* NiTaB₂ (Cmcm): GGA-PBEsol compression modulus 310 GPa
* Ni₃Lu₄Si₃I (P6₃/mmc): r²SCAN compression modulus 82 GPa
* Rh₇LiO₁₂ (R3): r²SCAN compression modulus 214 GPa
* CeSiO (Cmcm): r²SCAN compression modulus 65 GPa